DFT results

DFT (r2SCAN) gives yttrium cobalt boride (YCo$_{2}$B$_{4}$) [Immm, No. 71] a max. atomic moment of 0.77 μB, a magnetization of 0.00 T, an unsigned degree of spin polarisation at E$_{F}$ of 0.00 % and a ferromagnetic stabilization energy relative to the lowest competing magnetic order of -20 meV per magnetic atom. r2SCAN+rVV10 predicts that AgMnF9 [P-3] (remark: the magnetic order is undecided) has a max. atomic moment of 2.18 μB, a magnetization of 0.26 T and a ferromagnetic stabilization energy relative to the lowest competing magnetic order of 0.1 meV per magnetic atom. r2SCAN+U gives NaMnFeO4 [P-1] (remark: the magnetic order is undecided) a max. atomic moment of 3.92 μB, a magnetization of 0.00 T and a ferromagnetic stabilization energy relative to the lowest competing magnetic order of -26.9 meV per magnetic atom. r2SCAN+U predicts that TiW(PO$_{4}$)$_{3}$ [R3c, No. 161] has a max. atomic moment of 0.46 μB, a magnetization of 0.00 T and a ferromagnetic stabilization energy relative to the lowest competing magnetic order of -1 meV per magnetic atom.